DFT results

DFT-PBE predicts that Sn2CSi5 in Pm has a mean distance from the C site to its 4 nearest neighbours of 2.113 Å.

WC gives wurtzite cadmium sulfide (+2.4% (11$\bar{2}$0) biaxial strain, out-of-plane dimension fixed) a calculated band gap of 0.89 eV. In the lab, unstrained CdS (P63mc) shows a band gap of 2.4 eV (bulk).

rigid-ion Morse (force field) predicts that tetragonal Ba$_2$O$_6$SnZr in P4/mmm (ε$_{biax}$ = +1.2% in the (001) plane) has a volume of 14.7 Å³ per atom.

PBE+D3 predicts that hexagonal Bi$_3$In$_2$Sb in P$\bar{6}$m2 (remark: doubtful) has a density of states within about 0.2 eV of the Fermi level of 0.610 states/eV per atom.